Compound	Space group	Theory	Sc 3d PDOS per atom integrated over occupied states	Barycentre of the filled part of the Sc 3d band referenced to the Fermi energy [eV]	Ag 4d PDOS per atom integrated over occupied states	Barycentre of the filled part of the Ag 4d band referenced to the Fermi energy [eV]	Al 3p PDOS per atom integrated over occupied states	Barycentre of the filled part of the Al 3p band referenced to the Fermi energy [eV]
cubic Sc4AgAl12	Im-3m, cubic	DFT (r2SCAN)	2.1	-2.05	9.7	-6.92	2.3	-3.75